Calculated properties

Within GGA-PBEsol, perovskite CaTiO3 ((111) film at -2% biaxial strain, space group P21/c, pseudocubic axes a ≤ b ≤ c, single domain at 0 K and fixed strain) (remark: the same calculation in r2SCAN+rVV10 missed its lab check; r2SCAN+rVV10 overestimates undoped CaTiO3's permittivity) is found to have a mean static permittivity of 227, a static permittivity normal to the film of 263, a static permittivity along a of 128, a static permittivity along b of 277 and a static permittivity along c of 277. tetragonal (P42/nmc) Hf0.5Zr0.5O2 with Al on 6.25% of the cation sites and compensating vacancies on 1.56% of the O sites (clamped to the polar phase's (001) plane at 0% biaxial strain, in its own lowest orientation, one quasi-random Hf15Zr15Al2O63 cell) was studied in DFT-LDA (remark: the same calculation in r2SCAN+rVV10 missed its lab check; the tetragonal cell is distorted, and is tetragonal only on average; functionals disagree widely), where its mean static permittivity (at fixed strain) equals 51.5, its static permittivity normal to the film (at fixed strain, with its fourfold axis in the film's plane) equals 50.6, its lowest principal static permittivity (at fixed strain) equals 19.5, its middle principal static permittivity (at fixed strain) equals 49.3 and its highest principal static permittivity (at fixed strain) equals 85.6. Within r2SCAN+rVV10 with PBEsol's Born charges and ε∞, a (001) superlattice of rutile TiO2 and SiO2 (7 and 1 cation planes in turn, stress-free, space group C2/m, the ideal rutile cell's axes a ≤ b, single domain at 0 K and fixed strain) (remark: this method missed its lab check; undoped rutile TiO2 comes out much too soft) is found to have a mean static permittivity of 113, a static permittivity normal to the layers of 130, a static permittivity along a of 104, a static permittivity along b of 104 and a static permittivity along c of 130. Within DFT-LDA, monoclinic (P21/c) Hf0.5Zr0.5O2 with Ga on 6.25% of the cation sites and compensating vacancies on 1.56% of the O sites (stress-free, one quasi-random Hf15Zr15Ga2O63 cell) is found to have a mean static permittivity (at fixed strain) of 18.4, a lowest principal static permittivity (at fixed strain) of 15.4, a middle principal static permittivity (at fixed strain) of 19.2 and a highest principal static permittivity (at fixed strain) of 20.6. Within r2SCAN+rVV10, O-deficient, Mg-doped monoclinic ZrO<sub>2</sub> (P21/c), 3.12% of cation sites holding Mg and 1.56% of O sites empty for charge neutrality (in-plane lattice fixed to the polar phase's (111) plane at 0% biaxial strain, most stable orientation of this phase, one Zr<sub>31</sub>MgO<sub>63</sub> special quasirandom structure) (remark: not checked against measurements; the monoclinic phase is strongly distorted) is found to have a mean static permittivity (at fixed strain) of 28.2, a static permittivity normal to the film (at fixed strain, with its long axis at about 55° to the film's normal, its twofold axis at about 55° to the film's normal and the normal within its acute angle) of 24.9, a mean optical permittivity of 4.81, a lowest principal static permittivity (at fixed strain) of 17.5, a middle principal static permittivity (at fixed strain) of 25.5 and a highest principal static permittivity (at fixed strain) of 41.7. perovskite SrTiO<sub>3</sub> with 2 substitutional Ga_Ti and 1 V_O in 8 formula units (lowest arrangement found, stress-free, space group Pmm2, pseudocubic axes a ≤ b ≤ c, single domain at 0 K and fixed strain) was studied in r2SCAN+rVV10 with PBEsol's Born charges and ε∞ (remark: this method missed its lab check; a very soft mode makes the permittivity uncertain along one axis; functionals disagree over twofold along one direction; the cell is polar, so this may be a frozen ferroelectric's response; its symmetry isn't settled; omits the quantum motion that keeps real SrTiO3 non-polar), where its mean static permittivity equals 273, its static permittivity along a equals 132, its lower bound on the static permittivity along b equals 130 and its static permittivity along c equals 500. rutile TiO<sub>2</sub> with 1 Ti replaced by Ba and 2 O by F in a supercell of 8 formula units (T = 0 K, single domain, strain fixed at the zero-stress geometry, most favorable configuration found, SG Imm2, ideal rutile cell axes, a ≤ b) was studied in r2SCAN+rVV10 with PBEsol's Born charges and ε∞ (remark: this method missed its lab check; the rutile cell is partly reconstructed; undoped rutile TiO2 comes out much too soft), where its mean static permittivity equals 30.7, its static permittivity along a equals 32.0, its static permittivity along b equals 32.0 and its static permittivity along c equals 28.3. monoclinic (P21/c) ZrO<sub>2</sub> with Y on 12.5% of cation sites and F on 6.25% of anion sites (stress-free, Zr<sub>28</sub>Y<sub>4</sub>O<sub>60</sub>F<sub>4</sub> SQS supercell, one configuration) was studied in r²SCAN, where its mean static permittivity (at fixed strain) equals 19.0, its lowest principal static permittivity (at fixed strain) equals 16.3, its middle principal static permittivity (at fixed strain) equals 19.9 and its highest principal static permittivity (at fixed strain) equals 20.7. Within GGA-PBEsol, P42/nmc-phase HfO<sub>2</sub> with 12.5% Al and 6.25% Ce cation substitution, compensated by vacancies on 3.12% of the O sites (stress-free, Hf<sub>26</sub>Al<sub>4</sub>Ce<sub>2</sub>O<sub>62</sub> SQS supercell, one configuration) (remark: the same calculation in r2SCAN+rVV10 missed its lab check; the tetragonal cell is distorted, and is tetragonal only on average) is found to have a mean static permittivity (at fixed strain) of 27.3, a lowest principal static permittivity (at fixed strain) of 21.1, a middle principal static permittivity (at fixed strain) of 27.9 and a highest principal static permittivity (at fixed strain) of 32.9. the polar Pca2₁ phase of Hf<sub>0.5</sub>Zr<sub>0.5</sub>O<sub>2</sub> with 6.25 cat.% Ba and compensating vacancies on 3.12% of O sites ((111) film, equibiaxial strain -2%, one SQS realization, cell contents Hf<sub>15</sub>Zr<sub>15</sub>Ba<sub>2</sub>O<sub>62</sub>) was studied in r²SCAN (remark: not checked against measurements), where its mean static permittivity (at fixed strain) equals 24.2, its static permittivity normal to the film (at fixed strain) equals 27.0, its mean optical permittivity equals 4.81, its static permittivity along the long axis a (at fixed strain) equals 20.8, its static permittivity along b (at fixed strain) equals 23.0 and its static permittivity along the polar axis c (at fixed strain) equals 28.8. Within GGA-PBEsol, tetragonal (P42/nmc) HfO2 with Ce on 6.25% of the cation sites (clamped to the polar phase's (111) plane at -2% biaxial strain, in its own lowest orientation, one quasi-random Hf30Ce2O64 cell) (remark: the same calculation in r2SCAN+rVV10 missed its lab check; the tetragonal cell is distorted, and is tetragonal only on average) is found to have a mean static permittivity (at fixed strain) of 24.5, a static permittivity normal to the film (at fixed strain, with its fourfold axis at about 55° to the film's normal) of 20.5, a lowest principal static permittivity (at fixed strain) of 17.1, a middle principal static permittivity (at fixed strain) of 24.1 and a highest principal static permittivity (at fixed strain) of 32.1. La,Gd-codoped polar orthorhombic (Pca2_1) ZrO<sub>2</sub> with La on 6.25% and Gd on 6.25% of the cation sites and compensating vacancies on 3.12% of the O sites (stress-free, Zr<sub>28</sub>La<sub>2</sub>Gd<sub>2</sub>O<sub>62</sub> SQS supercell, one configuration) was studied in r²SCAN (remark: the polar phase is strongly distorted; linear only in small fields), where its mean static permittivity (at fixed strain) equals 29.2, its static permittivity along the long axis a (at fixed strain) equals 23.0, its static permittivity along b (at fixed strain) equals 28.9 and its static permittivity along the polar axis c (at fixed strain) equals 35.6. Within DFT-LDA, O-deficient, Ba-doped monoclinic HfO<sub>2</sub> (P21/c), 3.12% of cation sites holding Ba and 1.56% of O sites empty for charge neutrality (in-plane lattice fixed to the polar phase's (001) plane at +1% biaxial strain, most stable orientation of this phase, one Hf<sub>31</sub>BaO<sub>63</sub> special quasirandom structure) (remark: not checked against measurements) is found to have a mean static permittivity (at fixed strain) of 18.3, a static permittivity normal to the film (at fixed strain, with its long axis along the film's normal and its twofold axis in the film's plane) of 15.3, a mean optical permittivity of 4.99, a lowest principal static permittivity (at fixed strain) of 14.9, a middle principal static permittivity (at fixed strain) of 19.9 and a highest principal static permittivity (at fixed strain) of 20.1. Within r2SCAN+rVV10 with PBEsol's Born charges and ε∞, the rutile modification of TiO<sub>2</sub> (epitaxial (111) film retaining 50% of the pseudomorphic strain on WO<sub>2</sub>, space group C2/c, indexed on the ideal rutile cell with a ≤ b, monodomain, fixed strain, T = 0 K) (remark: this method missed its lab check; undoped rutile TiO2 comes out much too soft) is found to have a mean static permittivity of 150, a static permittivity normal to the film of 164, a static permittivity along a of 108, a static permittivity along b of 108 and a static permittivity along c of 233. Within DFT-LDA, tetragonal (P42/nmc) Hf0.5Zr0.5O2 with Ti on 6.25% of the cation sites (clamped to the polar phase's (111) plane at 0% biaxial strain, in its own lowest orientation, one quasi-random Hf15Zr15Ti2O64 cell) (remark: the same calculation in r2SCAN+rVV10 missed its lab check) is found to have a mean static permittivity (at fixed strain) of 56.1, a static permittivity normal to the film (at fixed strain, with its fourfold axis at about 55° to the film's normal) of 37.3, a lowest principal static permittivity (at fixed strain) of 19.7, a middle principal static permittivity (at fixed strain) of 43.9 and a highest principal static permittivity (at fixed strain) of 104.7. Within r2SCAN+rVV10 with PBEsol's Born charges and ε∞, (La, Al) co-substituted perovskite SrTiO<sub>3</sub> (1 La on Sr sites and 1 Al on Ti sites per 4 formula units) (lowest arrangement found, (001) film clamped to the lattice of SrVO3, space group P2, pseudocubic axes a ≤ b, single domain at 0 K and fixed strain) (remark: this method missed its lab check; for one orientation of the dopants; omits the quantum motion that keeps real SrTiO3 non-polar) is found to have a mean static permittivity of 83.4, a static permittivity normal to the film of 71.0, a static permittivity along a of 66.1, a static permittivity along b of 113 and a static permittivity along c of 71.0. polar orthorhombic (Pca21) HfO2 with Ca on 3.12% of the cation sites and Nb on 6.25% of the cation sites (stress-free, one quasi-random Hf29Nb2CaO64 cell) was studied in GGA-PBEsol, where its mean static permittivity (at fixed strain) equals 23.4, its static permittivity along the long axis a (at fixed strain) equals 21.0, its static permittivity along b (at fixed strain) equals 26.1 and its static permittivity along the polar axis c (at fixed strain) equals 23.1. Within r²SCAN, HfO<sub>2</sub>:Lu,Nb (6.25 and 6.25 cat%, respectively) in the monoclinic P21/c phase (stress-free, Hf<sub>28</sub>Lu<sub>2</sub>Nb<sub>2</sub>O<sub>64</sub> SQS supercell, one configuration) is found to have a mean static permittivity (at fixed strain) of 18.5, a lowest principal static permittivity (at fixed strain) of 15.1, a middle principal static permittivity (at fixed strain) of 19.4 and a highest principal static permittivity (at fixed strain) of 21.2. Within GGA-PBEsol, polar orthorhombic (Pca21) HfO2 with Gd on 12.5% of the cation sites and compensating vacancies on 3.12% of the O sites ((111) film at +2% biaxial strain, one quasi-random Hf28Gd4O62 cell) (remark: not checked against measurements) is found to have a mean static permittivity (at fixed strain) of 28.9, a static permittivity normal to the film (at fixed strain) of 28.9, a mean optical permittivity of 5.00, a static permittivity along the long axis a (at fixed strain) of 22.5, a static permittivity along b (at fixed strain) of 29.3 and a static permittivity along the polar axis c (at fixed strain) of 34.9. (Sc, P) co-doped rutile TiO<sub>2</sub> with 1 Sc and 1 P on Ti sites in 8 formula units (most stable arrangement identified, unstressed, Cm (No. 8), ideal rutile frame with a ≤ b, mechanically clamped monodomain at 0 K) was studied in GGA-PBEsol (remark: the same calculation in r2SCAN+rVV10 missed its lab check; a very soft mode makes the permittivity uncertain along one axis; the cell is polar, so this may be a frozen ferroelectric's response; undoped rutile TiO2 comes out much too soft), where its mean static permittivity equals 136, its static permittivity along a equals 161, its static permittivity along b equals 161 and its static permittivity along c equals 84.8. O-deficient, Yb-doped monoclinic HfO<sub>2</sub> (P21/c), 18.8% of cation sites holding Yb and 4.69% of O sites empty for charge neutrality (stress-free, Hf<sub>26</sub>Yb<sub>6</sub>O<sub>61</sub> SQS supercell, one configuration) was studied in r²SCAN, where its mean static permittivity (at fixed strain) equals 16.7, its lowest principal static permittivity (at fixed strain) equals 14.8, its middle principal static permittivity (at fixed strain) equals 17.2 and its highest principal static permittivity (at fixed strain) equals 18.1. Sn-doped CaTiO<sub>3</sub> perovskite (2 Sn replacing Ti per 8 f.u.) (constant-strain, single-domain values at 0 K for one stress-free quasirandom P21 structure, pseudocubic axes ordered a ≤ b ≤ c) was studied in DFT-LDA (remark: the same calculation in r2SCAN+rVV10 missed its lab check; functionals disagree over twofold along one direction; the cell is polar, so this may be a frozen ferroelectric's response; r2SCAN+rVV10 overestimates undoped CaTiO3's permittivity), where its mean static permittivity equals 256, its static permittivity along a equals 403, its static permittivity along b equals 194 and its static permittivity along c equals 171. polar orthorhombic (Pca21) HfO2 with Sn on 18.8% of the cation sites (stress-free, one quasi-random Hf26Sn6O64 cell) was studied in HSE, where its mean static permittivity (at fixed strain) equals 22.0, its static permittivity along the long axis a (at fixed strain) equals 17.2, its static permittivity along b (at fixed strain) equals 23.0 and its static permittivity along the polar axis c (at fixed strain) equals 25.8. Si-doped m-HfO<sub>2</sub> (P21/c), 3.12 cat% Si (stress-free, Hf<sub>31</sub>SiO<sub>64</sub> SQS supercell, one configuration) was studied in HSE, where its mean static permittivity (at fixed strain) equals 16.8, its lowest principal static permittivity (at fixed strain) equals 14.3, its middle principal static permittivity (at fixed strain) equals 17.1 and its highest principal static permittivity (at fixed strain) equals 19.1. ZrO<sub>2</sub> in the tetragonal P42/nmc phase with 6.25% silicon substitution on the cation sublattice (in-plane lattice fixed to the polar phase's (001) plane at -1% biaxial strain, most stable orientation of this phase, one Zr<sub>30</sub>Si<sub>2</sub>O<sub>64</sub> special quasirandom structure) was studied in r²SCAN (remark: the same calculation in r2SCAN+rVV10 missed its lab check; the tetragonal cell is distorted, and is tetragonal only on average), where its mean static permittivity (at fixed strain) equals 38.0, its static permittivity normal to the film (at fixed strain, with its fourfold axis in the film's plane) equals 42.8, its lowest principal static permittivity (at fixed strain) equals 19.1, its middle principal static permittivity (at fixed strain) equals 38.3 and its highest principal static permittivity (at fixed strain) equals 56.6. Within GGA-PBEsol, tetragonal (P42/nmc) Hf0.5Zr0.5O2 (clamped to the polar phase's (101) plane at -2% biaxial strain, in its own lowest orientation, one quasi-random Hf16Zr16O64 cell) (remark: the same calculation in r2SCAN+rVV10 missed its lab check) is found to have a mean static permittivity (at fixed strain) of 45.3, a static permittivity normal to the film (at fixed strain, with its fourfold axis at about 45° to the film's normal) of 46.7, a lowest principal static permittivity (at fixed strain) of 18.4, a middle principal static permittivity (at fixed strain) of 50.8 and a highest principal static permittivity (at fixed strain) of 66.7. Within DFT-LDA, the monoclinic polymorph of ZrO<sub>2</sub> (space group P21/c) (coherent with the (011) plane of the polar phase at -3% biaxial strain, in its own most stable orientation) (remark: not checked against measurements) is found to have a mean static permittivity (at fixed strain) of 20.3, a static permittivity normal to the film (at fixed strain, with its long axis at about 45° to the film's normal, its twofold axis in the film's plane and the normal within its acute angle) of 19.2, a mean optical permittivity of 5.26, a lowest principal static permittivity (at fixed strain) of 16.8, a middle principal static permittivity (at fixed strain) of 20.2 and a highest principal static permittivity (at fixed strain) of 23.9. (Y, Li) co-doped rutile TiO<sub>2</sub> (2 Ti-site Y and 2 interstitial Li in 8 f.u.) (lowest arrangement found, stress-free, space group Ima2, the ideal rutile cell's axes a ≤ b, single domain at 0 K and fixed strain) was studied in r2SCAN+rVV10 with PBEsol's Born charges and ε∞ (remark: this method missed its lab check; functionals disagree over twofold along one direction; functionals disagree on how polar it is; the cell is polar, so this may be a frozen ferroelectric's response; undoped rutile TiO2 comes out much too soft), where its mean static permittivity equals 37.2, its static permittivity along a equals 35.1, its static permittivity along b equals 35.1 and its static permittivity along c equals 41.3. Within DFT-LDA, the polar Pca2₁ phase of ZrO<sub>2</sub> with 6.25 cat.% Gd and compensating vacancies on 1.56% of O sites ((111) film, equibiaxial strain +2%, one SQS realization, cell contents Zr<sub>30</sub>Gd<sub>2</sub>O<sub>63</sub>) (remark: not checked against measurements) is found to have a mean static permittivity (at fixed strain) of 32.9, a static permittivity normal to the film (at fixed strain) of 32.4, a mean optical permittivity of 5.40, a static permittivity along the long axis a (at fixed strain) of 22.8, a static permittivity along b (at fixed strain) of 30.6 and a static permittivity along the polar axis c (at fixed strain) of 45.4. P42/nmc tetragonal ZrO<sub>2</sub>:(Al,F), Al on 3.12% of cation sites, F on 1.56% of anion sites (stress-free, Zr<sub>31</sub>AlO<sub>63</sub>F SQS supercell, one configuration) was studied in GGA-PBEsol (remark: the same calculation in r2SCAN+rVV10 missed its lab check), where its mean static permittivity (at fixed strain) equals 48.1, its lowest principal static permittivity (at fixed strain) equals 20.2, its middle principal static permittivity (at fixed strain) equals 61.1 and its highest principal static permittivity (at fixed strain) equals 63.0. Within GGA-PBEsol, the polar Pca2₁ phase of ZrO<sub>2</sub> with 6.25 cat.% La and compensating vacancies on 1.56% of O sites ((111) film, equibiaxial strain +2%, one SQS realization, cell contents Zr<sub>30</sub>La<sub>2</sub>O<sub>63</sub>) (remark: not checked against measurements) is found to have a mean static permittivity (at fixed strain) of 32.3, a static permittivity normal to the film (at fixed strain) of 31.3, a mean optical permittivity of 5.45, a static permittivity along the long axis a (at fixed strain) of 25.0, a static permittivity along b (at fixed strain) of 33.3 and a static permittivity along the polar axis c (at fixed strain) of 38.4. a (001)-oriented rock-salt MgO/BeO superlattice (1 and 1 cation planes in turn, stress-free, space group P21, pseudocubic axes a ≤ b, single domain at 0 K and fixed strain) was studied in GGA-PBEsol (remark: not checked against measurements; the rock-salt cell is probably only metastable; r2SCAN+rVV10 misses the rise in permittivity seen in real (Be,Mg)O films), where its mean static permittivity equals 7.95, its static permittivity normal to the layers equals 7.64, its static permittivity along a equals 8.51, its static permittivity along b equals 7.68 and its static permittivity along c equals 7.66.